Simulation summary

formula  space group  case  method  remark  result
Pd5SnP  P4/mmm  r2SCAN structure  HSE06 hybrid DFT  -  mean Fermi velocity 7.39 ×10⁵ m/s
SiHCl2 adsorbed on Ru(0001)  -  -  rev-vdW-DF2  -  shortest bond from adsorbate Cl to surface Ru 2.52 Å; shortest bond from adsorbate Si to surface Ru 2.33 Å; shortest bond from adsorbate H to surface Ru 1.68 Å; longest Cl-Si bond length within the adsorbate 2.21 Å; Si-H bond length within the adsorbate 1.90 Å
bcc Mo(100) under a thin melt-quenched Ta layer  -  overlayer of 30 atoms/nm², configurational average (n = 2), 159 Å² surface supercell  r²SCAN + Boltzmann transport  this method missed its lab check; a learned potential made the layer; the bare face reconstructs in this cell; so thin a layer can crystallize, which makes the result depend on the cell  diffuseness 1 - p of electron scattering (share of drift momentum lost, 0 if specular) 0.703; added resistivity times thickness per surface of a thick film 8.99 μΩ cm nm
bare a-Al₂O₃  -  C atom (in C2H6Al; bonded to 3 H and Al, and to Al of the surface) of reacted AlMe3 (split into C2H6Al (on Al and O) and CH3 (on Al)), adsorption density 0.90 nm⁻²  r²SCAN on r²SCAN+rVV10 geometries  one small patch, and a learned potential made the glass; other products may be lower  Bader charge of C (ground state) -0.90 e; Bader charge of C (with the core hole, counting its charge) -1.48 e; adsorbate's gain of Bader electrons with the core hole (which overstates the charge transfer) 0.15
MoHF₄* → MoF₄* + H* on Mo(110)  -  -  r²SCAN+rVV10//rev-vdW-DF2  this method puts whole depositions too far uphill  reaction energy (each species adsorbed separately) -0.64 eV
gaseous WOI  -  name: iodooxotungsten  ωB97M-V//ωB97X-D3(BJ)  -  ground-state spin multiplicity 4
W(110) with 8.0×10¹⁴ F/cm² on its terrace  -  etch step *WO2 + *F → WO2F(g) (the W is an adatom, and takes F from the terrace), periodic surface cell, 1.13 nm² in area  r²SCAN+rVV10  not checked against measurements; the open-shell product is less sure  reaction energy (to the separated products) 5.05 eV; desorption energy of the gaseous product 5.04 eV; desorption energy of the gaseous product (from its lowest adsorbed form found) 5.34 eV
Cl-passivated Si(001)-(2×1) with −1.5% biaxial in-plane strain  -  reaction SiCl2(g) + Cl* → SiCl3* (insertion in a surface bond) at a surface Si atom, slab model with a 2.29 nm² lateral cell  transition-state theory on ωB97M-V//r²SCAN+rVV10  not checked against measurements  log10 of the rate constant of crossing the barrier in s⁻¹ (from the adsorbed state, 800 °C) 8.7
α-quartz SiO2(0001) with 9.7 geminal silanols per nm², then modified (OH replaced by F: 6.3 per nm²)  -  recoil ejection of SiF2 from the surface, 1.44 nm² cell, 0 K, one simulation of a 17.77 eV kick along the outward normal to the whole SiF₂ unit, which is anchored by 2 Si-O bonds and whose Si sits 1.28 Å below the top atom  r²SCAN molecular dynamics  may be off, as the trajectory didn't conserve energy well  gain in potential energy (at 7.51 fs) 2.39 eV; gain in potential energy (at 16.49 fs) 5.76 eV; gain in potential energy (at 26.23 fs) 8.63 eV; gain in potential energy (at 42.73 fs) 11.38 eV; gain in potential energy (at 84.73 fs) 14.37 eV; gain in potential energy (at 200.23 fs) 12.42 eV
Si0.5Ge0.5(100)-(2×1), with one H on each dimer atom  -  etch step (*Ge)2(*SiH)GeH + HF(g) → (*Ge)(*SiH)GeHF + *GeH (HF breaking the Ge-Ge back bond), 1.22 nm² cell  transition-state theory on RPBE//r²SCAN+rVV10  r2SCAN+rVV10 missed its lab check on barriers; one random arrangement of the alloy  log10 of the rate of crossing the barrier in s⁻¹ (from the gas at 1 Torr, per free site, 25 °C) -24.2; log10 of the rate of crossing the barrier in s⁻¹ (from the gas at 1 Torr, per free site, 250 °C) -12.4; log10 of the rate of crossing the barrier in s⁻¹ (from the gas at 1 Torr, per free site, 600 °C) -6.1
ordered PbZr₀.₅Ti₀.₅O₃  R3m  substitutional aluminum impurity at the titanium site (Al_{Ti})  r²SCAN with HSE06 band edges + a polaron self-interaction correction  the host's gap is unsure; this method missed its lab check  transition level above valence band (0/-1) 0.24 eV; transition level below conduction band (0/-1) 3.64 eV
gaseous IBr  -  name: iodine monobromide  ωB97X-D3(BJ)  -  I-Br distance 2.447 Å
Ni segregated at the fcc Rh Σ5 (210)[001] symmetric tilt GB  -  boundary loaded with 1.24 solute atoms per nm²  RPBE  the same calculation in r2SCAN missed its lab check  segregation energy from its most stable site in bulk Rh (negative if bound) (most stable site) -0.19 eV
monoclinic P21/c Hf₀.₅Zr₀.₅O₂ doped with 6.25% Ge on the cation sites  -  on a (111) polar-phase template at +3% epitaxial strain, in its own energetically favored orientation, one Hf₁₅Zr₁₅Ge₂O₆₄ quasirandom configuration  HSE06 on r²SCAN+rVV10 geometries  not checked against measurements  theoretical band gap (counting any defect levels) 5.18 eV
the gas-phase dissociative ionization e⁻ + MoCl4(OH) → MoCl3(OH) + Cl⁺ + 2 e⁻  -  -  r²SCAN-D4//ωB97X-D3(BJ)  not checked against measurements  thermochemical threshold energy at 0 K 15.52 eV
zincite (zinc monoxide)  -  substitutional nitrogen impurity at the oxygen site paired with a substitutional lithium impurity at the zinc site (N_{O}–Li_{Zn}), charge -1, C3v symmetry, local vibrational mode: the 3rd highest of 4, degenerate, in a phonon gap  r2SCAN meta-GGA  its lab check passed, but had no case like this  isotope shift of the harmonic wavenumber (¹⁵N in place of ¹⁴N at the defect's N) -5.2 cm-1; isotope shift of the harmonic wavenumber (¹⁸O in place of ¹⁶O at an O 1.93 Å from the defect's Li) -5.9 cm-1